DFT results

Within GGA-PBEsol, Ni7Al2Ge2 (P-6m2) (-2.25% biaxial strain in the (0001) plane, other dimensions held) is found to have an electronic density of states near the Fermi level (within about 0.4 eV) of 0.475 states/eV per atom, an E_strain of 19.35 meV atom⁻¹ and a mean in-plane stress σ∥ (positive = tensile) of -12.15 GPa.
Within r²SCAN, RuHfSr₂O₆ (P4/mbm, tetragonal) is found to have an electronic density of states near the Fermi level (within about 0.4 eV) of 0.179 states/eV per atom, a spin polarisation in the vicinity of the Fermi level of -91.11 % and a largest local magnetic moment (spin contribution) of 1.174 Bohr magnetons.
Within r²SCAN, Nb₅TiC₃N₃ (Cm, monoclinic) ((010)-plane biaxial strain: -2.4%, cell clamped out of plane) is found to have an electronic density of states near the Fermi level (within about 0.4 eV) of 0.358 states/eV per atom.
Within r²SCAN, Mo₃Nb₂HfN₆ (P3m1, trigonal) (-3% [11̄00] uniaxial strain) is found to have an electronic density of states near the Fermi level (within about 0.4 eV) of 0.366 states/eV per atom, an E_strain of 12.56 meV atom⁻¹ and a uniaxial stress (tension positive) of -13.35 GPa.
Cr₅Te₈ (P3̄m1, trigonal) was studied in LDA, where its electronic density of states near the Fermi level (within about 0.4 eV) equals 0.522 states/eV per atom, its spin polarisation in the vicinity of the Fermi level equals 60.95 % and its largest local magnetic moment (spin contribution) equals 2.879 Bohr magnetons.
Within GGA-PBE, MnP-type ZrTe (Pnma) is found to have an electronic density of states near the Fermi level (within about 0.4 eV) of 0.497 states/eV per atom.
AlVNa₂O₄ (C2/m, monoclinic) (opposite spins on successive (110) layers) was studied in GGA-PBE, where its electronic density of states near the Fermi level (within about 0.4 eV) equals 0.375 states/eV per atom, its largest local magnetic moment (spin contribution) equals 1.388 Bohr magnetons and its energy relative to the solution obtained from ferromagnetic initial spins equals 109.7 meV per V atom.
Within AM05, Ni4In5Ga3 (P-43m) (remark: doubtful) is found to have an electronic density of states near the Fermi level (within about 0.4 eV) of 0.400 states/eV per atom.
Nb4SeTe7 (Pm) was studied in rVV10 (remark: doubtful), where its electronic density of states near the Fermi level (within about 0.4 eV) equals 0.759 states/eV per atom.
Within revTPSS, Al₃Zr₄C₆ (P6₃/mmc, hexagonal) is found to have an electronic density of states near the Fermi level (within about 0.4 eV) of 0.095 states/eV per atom.
Cu4SnSiO8 (P2/m) (+1.5% biaxial strain in the (001) plane) was studied in GGA-PBE, where its electronic density of states near the Fermi level (within about 0.4 eV) equals 0.550 states/eV per atom, its E_strain equals 3.073 meV atom⁻¹ and its mean in-plane stress σ∥ (positive = tensile) equals 3.109 GPa.
Within rVV10, Mo₃Zr₂NbN₆ (P3m1, trigonal) is found to have an electronic density of states near the Fermi level (within about 0.4 eV) of 0.584 states/eV per atom and a spin polarisation in the vicinity of the Fermi level of 1.05 %.
Within r²SCAN, Mg2Mn3AlSe8 (R-3m) is found to have an electronic density of states near the Fermi level (within about 0.4 eV) of 0.299 states/eV per atom, a spin polarisation in the vicinity of the Fermi level of 99.82 % and a largest local magnetic moment (spin contribution) of 3.866 Bohr magnetons.
Within GGA-PBEsol, Pt3Ni5Ge3Si5 (Pm) (+1.5% biaxial strain in the (001) plane) is found to have an electronic density of states near the Fermi level (within about 0.4 eV) of 0.295 states/eV per atom, an E_strain of 4.635 meV atom⁻¹ and a mean in-plane stress σ∥ (positive = tensile) of 3.679 GPa.
AlMn₃C (Pm3̄m, cubic) (opposite spins on successive (111) layers) was studied in LDA, where its electronic density of states near the Fermi level (within about 0.4 eV) equals 0.875 states/eV per atom and its largest local magnetic moment (spin contribution) equals 1.733 Bohr magnetons. In experiments on AlMn3C (perovskite type, Pm-3m), the ordered moment is 1.25 μB (for Mn).
Nb₂Ta₃HfN₆ (P3m1, trigonal) was studied in LDA, where its electronic density of states near the Fermi level (within about 0.4 eV) equals 0.389 states/eV per atom.
orthorhombic Al₆Mn was studied in GGA-PBEsol, where its electronic density of states near the Fermi level (within about 0.4 eV) equals 0.338 states/eV per atom.
Within r²SCAN, CrMo₂Ta₃N₆ (P3m1, trigonal) ((0001) biaxial strain, ε = +1%) is found to have an electronic density of states near the Fermi level (within about 0.4 eV) of 0.433 states/eV per atom.
LuCu4Al8 (I4/mmm) was studied in GGA-PBE, where its electronic density of states near the Fermi level (within about 0.4 eV) equals 0.274 states/eV per atom.
Within r²SCAN, MnB₂ (P6/mmm, hexagonal) is found to have an electronic density of states near the Fermi level (within about 0.4 eV) of 0.135 states/eV per atom and a largest local magnetic moment (spin contribution) of 2.829 Bohr magnetons. Experiment gives MnB2 (P6/mmm) an ordered moment of 2.6 μB (for Mn, 77 K).
Ni₃Co₄Fe₇ (Pm, monoclinic) ([001]–[010] shear strain: +2.25%) was studied in GGA-PBEsol, where its electronic density of states near the Fermi level (within about 0.4 eV) equals 1.127 states/eV per atom, its spin polarisation in the vicinity of the Fermi level equals -28.21 %, its largest local magnetic moment (spin contribution) equals 2.529 Bohr magnetons, its E_strain equals 2.224 meV atom⁻¹ and its shear stress component equals 2.924 GPa.
W₄VGeSi₉ (I4mm, tetragonal) was studied in vdW-DF-cx, where its electronic density of states near the Fermi level (within about 0.4 eV) equals 0.221 states/eV per atom.
Within GGA-PBEsol, NiCo₃Si₈ (Pmmm, orthorhombic) (+4.5% strain along the [100] axis, no transverse cell relaxation) is found to have an electronic density of states near the Fermi level (within about 0.4 eV) of 0.306 states/eV per atom.
Within LDA, ordered CGe₁.₅Si₃.₅ (Cm, monoclinic) is found to have an electronic density of states near the Fermi level (within about 0.4 eV) of 0.136 states/eV per atom.